- Au6Ni [R-3m]: PET-OMat-S (machine-learned potential) elastic tensor component C11 190.4 GPa, elastic tensor component C12 129.5 GPa, elastic tensor component C13 107.9 GPa, elastic tensor component C33 206.5 GPa, elastic tensor component C44 8.71 GPa
- Ge2NiPd2Zr [P-4m2]: SevenNet-l3i5 (machine-learned potential) elastic tensor component C11 162.9 GPa, elastic tensor component C12 139.9 GPa, elastic tensor component C13 108.6 GPa, elastic tensor component C33 265.9 GPa, elastic tensor component C44 -58.11 GPa
- V4Mo3Mn [P4/mmm]: SevenNet-0 (machine-learned potential) elastic tensor component C11 315.7 GPa, elastic tensor component C12 195.5 GPa, elastic tensor component C13 197.4 GPa, elastic tensor component C33 285.6 GPa, elastic tensor component C44 -3.76 GPa
- CaTlO6I [P312], on the lattice of BaTlO6I: PBEsol elastic tensor component C11 63.47 GPa, elastic tensor component C12 110.0 GPa, elastic tensor component C13 0.94 GPa, elastic tensor component C33 46.63 GPa, elastic tensor component C44 1.92 GPa
- BaFeO6Sc2 [R-3]: PET-OMat-S (machine-learned potential) elastic tensor component C11 194.7 GPa, elastic tensor component C12 101.8 GPa, elastic tensor component C13 42.03 GPa, elastic tensor component C33 170.9 GPa, elastic tensor component C44 2.37 GPa
- LaNbO6Sn2 [R-3]: SevenNet-0 (machine-learned potential) elastic tensor component C11 93.68 GPa, elastic tensor component C12 98.91 GPa, elastic tensor component C13 34.88 GPa, elastic tensor component C33 89.66 GPa, elastic tensor component C44 38.29 GPa
- BrH2La [R-3m], in the LaH2I lattice: PET-OMAD-S+D3(BJ) (machine-learned potential) elastic tensor component C11 97.81 GPa, elastic tensor component C12 56.11 GPa, elastic tensor component C13 -10.37 GPa, elastic tensor component C33 -19.87 GPa, elastic tensor component C44 -6.60 GPa
- BaP2Ti [P4/nmm]: PET-OMat-S (machine-learned potential) elastic tensor component C11 80.87 GPa, elastic tensor component C12 82.17 GPa, elastic tensor component C13 22.82 GPa, elastic tensor component C33 87.79 GPa, elastic tensor component C44 13.21 GPa
- AgCoSb6 [R-3]: HSE06 (remark: doubtful: the cell is unstable against strain in DFT) elastic tensor component C11 35.31 GPa, elastic tensor component C12 126.4 GPa, elastic tensor component C13 47.29 GPa, elastic tensor component C33 89.82 GPa, elastic tensor component C44 18.41 GPa
- CdScRhPt [F-43m]: PET-MAD-S 1.6 (machine-learned potential) elastic tensor component C11 140.0 GPa, elastic tensor component C12 141.8 GPa, elastic tensor component C44 75.85 GPa
- Sn2N2Se [P63/mmc]: SevenNet-l3i5 (machine-learned potential) (remark: doubtful: the cell is unstable against strain in DFT) elastic tensor component C11 108.2 GPa, elastic tensor component C12 176.4 GPa, elastic tensor component C13 83.28 GPa, elastic tensor component C33 168.0 GPa, elastic tensor component C44 -8.82 GPa
- CrNaTe2 [R-3m], in the AgCrTe2 lattice: PBEsol elastic tensor component C11 66.64 GPa, elastic tensor component C12 29.87 GPa, elastic tensor component C33 165.2 GPa, elastic tensor component C44 -26.03 GPa, maximum atom-resolved spin moment 2.970 μ_B